With LDA, we obtain for Ga2NP in R3m an enthalpy of formation of -0.34 eV per atom. With PW91, we obtain for Ni4AuCuSn2 in R-3m an enthalpy of formation of -0.06 eV per atom. Calculations on ordered GeS₀.₂₅Se₀.₇₅ in P4/mmm, No. 123 with LDA yield an enthalpy of formation of -0.27 eV per atom. With r2SCAN, we obtain for SnGeO4 in Cmmm an enthalpy of formation of -1.83 eV per atom. Calculations on PbSi₃C₄ in P3m1, No. 156 with AM05 yield an enthalpy of formation of 0.41 eV per atom. With r2SCAN, we obtain for Ni2GeSi in P21/m (remark: doubtful: it includes the strain energy of another functional's geometry) an enthalpy of formation of -0.37 eV per atom. Calculations on KScZr2O6 in Pmm2 with PBEsol yield an enthalpy of formation of -3.12 eV per atom. With PBEsol, we obtain for alpha-BiB₃O₆ in C2, No. 5 (remark: doubtful: it includes the strain energy of another functional's geometry) an enthalpy of formation of -2.20 eV per atom. Calculations on manganese silicide (Mn₂Si₅) in P4/mmm, No. 123 with MACE-MPA-0 (machine-learned potential) yield an enthalpy of formation of -0.22 eV per atom. Calculations on HfSn2O6 in P-3m1 with PBEsol yield an enthalpy of formation of -2.24 eV per atom. Calculations on NiAs-type MoN with MACE-MPA-0 (machine-learned potential) yield an enthalpy of formation of -0.19 eV per atom. In experiments on MoN (phase not stated), the formation enthalpy is -17 kcal/mol, or -0.369 eV/atom. With PBEsol, we obtain for the Hf-Ta compound Hf₃Ta in Pmm2, No. 25 an enthalpy of formation of 0.13 eV per atom. With PBE+D3(BJ), we obtain for MgAl2As2 in R-3m an enthalpy of formation of -0.31 eV per atom. Calculations on ordered Sc₀.₅In₀.₅N in I4₁/amd, No. 141 with r²SCAN+rVV10 (remark: doubtful: it includes the strain energy of another functional's geometry) yield an enthalpy of formation of -1.12 eV per atom. Calculations on TlAlPAs in Cc, No. 9 with PET-OMat-S (machine-learned potential) yield an enthalpy of formation of -0.19 eV per atom. With PBEsol, we obtain for LaNi2GaSi in I4mm an enthalpy of formation of -0.68 eV per atom. Calculations on YIn3N4 in Cmmm with PBE yield an enthalpy of formation of -0.20 eV per atom. With PBE+D3(BJ), we obtain for niobium platinum telluride (NbPtTe₄) in P2/m, No. 10 an enthalpy of formation of -0.24 eV per atom. Calculations on the Ru-Fe compound RuFe₆ in C2/m, No. 12 with r2SCAN (remark: doubtful: it includes the strain energy of another functional's geometry) yield an enthalpy of formation of 0.06 eV per atom. With PBE, we obtain for ErNiSi in Pnma an enthalpy of formation of -0.84 eV per atom. With PBE, we obtain for a sheet of Y3Se4 an enthalpy of formation of -1.81 eV per atom. With PBE, we obtain for ordered InP₀.₁₂₅As₀.₈₇₅ in Pm, No. 6 an enthalpy of formation of -0.24 eV per atom. Calculations on Cu₃NbS₂O₂ in Cmm2, No. 35 with rSCAN (remark: doubtful: it includes the strain energy of another functional's geometry) yield an enthalpy of formation of -0.93 eV per atom. Calculations on the Cu-Fe-Pt-Ni compound CuFePt₃Ni₃ in P-4m2, No. 115 with PET-OMat-S (machine-learned potential) yield an enthalpy of formation of -0.16 eV per atom.